Calculated properties

tetragonal In₅RuU (P4/mmm, #123) was studied in MACE-MPA-0 (machine-learned potential) (remark: not the ground state; without LO-TO splitting), where its highest phonon wavenumber at q = 0 (without LO–TO splitting) equals 189 1/cm. Within PET-OMat-S (machine-learned potential), YVO4 (I41/amd) (+1% biaxial strain in the (100) plane) is found to have an E(ε) − E(0) of 2.410 meV per atom and an average in-plane stress (tensile positive) of 2.752 GPa.